rhombohedral LaAlO$_3$ in R$\bar{3}$c, No. 167, Vac$_{\mathrm{Al}}$–H$_{\mathrm{i}}$ / HSE06 (remark: a level of v_Al–H_i may be missing; shallow levels aren't counted) / lowest stable charge -2 e
cubic diamond (C), As$_{\mathrm{C}}$–P$_{\mathrm{C}}$ / HSE06 (remark: As_C–P_C(-1) is lower with its parts further apart; shallow levels aren't counted) / lowest stable charge -1 e
α-Al2O3 in R-3c, Cl on O's site next to La on Al's site / HSE06 (remark: Cl_O–La_Al(-1) is lower with its parts further apart; the host may rearrange around Cl_O–La_Al(-1); shallow levels aren't counted) / lowest stable charge -1 e